Computed values

compound; case; functional; remark; isotropic component of the phosphorus-31 hyperfine tensor [MHz]; dipolar ³¹P hyperfine coupling T (A∥ = A_iso + 2T) [MHz]
zinc-blende gallium phosphide; Mn incorporated on the Ga sublattice, charge 0, spin 2, about C3v symmetry, nucleus: P with 3 Ga at 2.35 to 2.37 Å and 1 Mn at 2.42 Å, 2.42 Å from the atom with the most spin; r²SCAN on HSE06 geometries; "rough, as it's sensitive to the k-mesh; the isotropic part lacks core polarization"; -21.2; -13.5